Calculated properties

compound, space group, system, method, result
Nb3Te4, "P6_3/m, #176", "Sc substitutional on Nb, 8.33% Sc doping", r2SCAN+SOC, D(E) averaged from about 0.4 eV below to about 0.4 eV above EF 0.372 states/eV per atom
Ca3HfTi2Ir3Ga3, "Imm2, #44", -, r²SCAN, shear sound speed (polycrystalline) 2.315 km s⁻¹; elastic Debye temperature θD 300.7 K
Ta3W2Mo, "Cmmm, #65", "(010) face, 20.3 Å thick", HSE, work function Φ 4.86 eV
In2AlGa2As4Sb, "Cm, #8", -, PET-OMat-S+D3(BJ) (machine-learned potential), isotropic aggregate VP 4.384 km s⁻¹; shear sound speed (polycrystalline) 2.439 km s⁻¹; elastic Debye temperature θD 272.2 K